Crystal; Symmetry; Functional; Bulk modulus [GPa]
orthorhombic Ca3ZnO4; Cmmm; MACE-MPA-0 (machine-learned potential); 111
Sr4CaS5; I4/mmm; DFT (PBEsol); 55
AsSe5F; P1; r2SCAN+D3(BJ); 13
tetragonal BaMg2CdGa; I4mm; DFT (PBEsol); 38
ScHfP2; P4/mmm; DFT (PBEsol); 130
hexagonal ZrCuSn; P-6m2; SevenNet-0 (machine-learned potential); 113
monoclinic ZrSc3Ag4Ga4; C2/m; PET-OMat-S (machine-learned potential); 84
cubic HfPdCuIn; F-43m; PET-OMat-S (machine-learned potential); 131